Simulation summary

LaCuGaGe2 (lanthanum copper gallium germanide) in I4mm, #107 by r2SCAN => density 7.12 g/cc, cohesion energy 4.22 eV/atom, density of states at the Fermi level 0.277 per eV per atom
Y3Si5 on Si, La first, 3/3 Sn in plane 1, doped to 2 × 10²⁰ cm⁻³ by PBE => n-type SBH 0.0880 eV, work of separation 2.43 J/m2, depth of the Fermi level in the slab's own bands 0.00 eV, log₁₀ ρ_c,p -8.24 Ω cm²
Ba2 Ga1 O6 Sb1 in Fm-3m, #225 by r2SCAN+rVV10 => volume per atom 13.0 Å³/atom
BN: monolayer hexagonal BN with 1 Al and 4 C added, and 1 B removed, structure 4dc1a7 by r2SCAN => net change in energy since the start -7.90 eV
methoxytris(dimethylamino)silane (220 °C) by B3LYP-D3(BJ) energies with OrbMol vibrations in transition-state theory and a hole-coating simulation => log₁₀ of the coated fraction of the slower-reacting surface -9.08
Rb2BeTiO4 (rubidium beryllium titanium oxide) in F-43m, #216 by r2SCAN => density 3.89 g/cc, cohesion energy 5.33 eV/atom
MgWO4 (magnesium tungsten oxide) in F-43m, #216 by rev-vdW-DF2 => formation energy per atom -2.48 eV/atom; vs expt.: MgWO4 (P2/c): formation enthalpy = -2.6227 eV/atom (298 K, drop solution calorimetry)
Mg1 N7 Si4 Y1 in P6_3, #173 by PBEsol => volume per atom 11.2 Å³/atom